DFT results

Q: What does r²SCAN give for the LaCoAsN (001) surface [P4/nmm] (top layer La, then N)?
A: The WF is 1.94 eV.

Task: estimate the r²SCAN result for the (001) surface of Sc3MgRh2 [P4/mmm] (ending in Sc over Rh).
Answer: WF 3.50 eV

Q: What does r²SCAN give for the ScNiC$_{2}$ (001) surface [P4/nmm] (top layer ScC, then C)?
A: The WF is 3.53 eV.

Q: What does r²SCAN give for the Ti$_{6}$C$_{3}$N$_{2}$ (001) surface [C2/m] (top layer 2 N, then 3 Ti)?
A: The WF is 5.77 eV.

Q: What does r²SCAN give for the Zr$_{4}$CuO$_{2}$ (130) surface [Cmcm] (top layer Cu, then Zr)?
A: The WF is 3.37 eV.

Q: What does r²SCAN give for the (103) surface of EuPd2Si2 [I4/mmm] (ending in Pd over Si)?
A: The WF is 3.62 eV.

Task: estimate the r²SCAN result for the LaRh$_{3}$Si$_{2}$ (101) surface [Imma] (top layer 2 Si, then LaRh$_{2}$).
Answer: WF 4.13 eV

Q: What does r²SCAN give for the Ca$_{2}$ScRh$_{4}$As$_{3}$ (001) surface [P$\bar{4}$m2] (top layer Ca, then Rh)?
A: The WF is 2.76 eV.